Within DFT-r2SCAN, cubic Fe (iron) (space group No. 229) (in tension along [111], other stresses relaxed) (remark: functionals differ widely for this metal; past the first instability in PBEsol) is found to have a true stress at 25% elongation of 24.7 GPa, a true stress at 27.5% elongation of 24.9 GPa, a true stress at 30% elongation of 24.9 GPa, a true stress at 32.5% elongation of 24.7 GPa and a true stress at 35% elongation of 24.3 GPa.
Within PBEsol + defect scattering theory, Ti on the Mo site in cubic Mo₃Al (space group No. 223) (remark: not checked against measurements) is found to have a residual resistivity increase per at.% of defects, dilute limit of 6.28 μΩ cm per at.%.
Within r2SCAN+rVV10 on rescaled rev-vdW-DF2 geometries, a single nitrogen solute atom on a substitutional site 5.4 Å below the (100) surface of copper (N relaxes off the site) (remark: the same calculation in rev-vdW-DF2 missed its lab check on pure metals) is found to have an E_form(N_Cu) with respect to NH₃(g) − 3/2 H₂(g) and solid Cu of 3.71 eV.
Within ωB97M-V//ωB97X-D3(BJ), the gas-phase dissociative electron attachment e⁻ + SiH3(nPr) → SiH2(nPr)⁻ + H (remark: not checked against measurements) is found to have a thermochemical onset at 0 K of 2.66 eV.
Within DFT-PBEsol, tetragonal Ba₃Hf₂O₇ (space group No. 139) is found to have an ε(0) (at 0 K) of 35.1.
Within scalar-relativistic r2SCAN, an isolated pair of neutral Mn and Nb atoms (lowest electronic state found) is found to have a ΔE from the lowest to the next-lowest electronic configuration found at R = 1.2 Å of 0.76 eV, a ΔE from the lowest to the next-lowest electronic configuration found at R = 1.3 Å of 0.74 eV, a ΔE from the lowest to the next-lowest electronic configuration found at R = 1.4 Å of 0.79 eV and a ΔE from the lowest to the next-lowest electronic configuration found at R = 1.5 Å of 0.90 eV.
gaseous BH(NEtMe)⁻ (singlet, anion of: (ethylmethylamido)hydridoboron) was studied in ωB97X-D3(BJ) (remark: the ion is at best metastable), where its Hirshfeld charge on B equals -0.51 e, its charge from Hirshfeld population analysis on the lone H bound to the central B equals -0.15 e and its net charge on the NEtMe moiety from Hirshfeld population analysis equals -0.34 e.
Within PBE0-D3(BJ)/SMD//B3LYP-D4, the aqueous cleavage of the Si-N bond of Si(NH2)3-N(SiH3)2 (a cluster model of silicon nitride) by water (helped by HF) (3 further explicit waters, etchant at 1 mol/L, associative path) (remark: this method missed its lab check) is found to have a relative free energy ΔG of the adduct INT3 at 25 °C with the separated reactants as reference of -63.3 kJ/mol, a relative Gibbs energy of TS4 (Si-O bond forming, 25 °C, separated reactants = 0) of 14.8 kJ/mol, a ΔG_IM4 relative to the sum of the isolated reactants (adduct, T = 25 °C) of -6.6 kJ/mol, a ΔG(TS5) vs. separated reactants (2 H transfers, 25 °C) of -4.6 kJ/mol, a Gibbs energy change from the separated reactants to the fifth intermediate (adduct) at 25 °C of -70.8 kJ/mol and a Gibbs energy of the sixth transition state relative to the separated reactants (2 H transfers, 25 °C) of 14.2 kJ/mol.